Computed values

VPt3S2Se6 [Pm] by r²SCAN+D3(BJ) => net magnetization 0.12 Bohr magnetons per atom
cubic La2O3 [Ia-3], Ta-on-La substitution (site 1 of 2), substituted fraction x = 1/16 by mBEEF (remark: doubtful: it includes the strain energy of another functional's geometry) => ΔE_sub 5.17 eV
WCo2Ni [I4/mmm], (100) surface, 9.0 Å film by HSE06 => calculated electronic band gap 0.00 eV
1T-SnSSe by GLLB-SC => electron effective mass m* 0.39 mₑ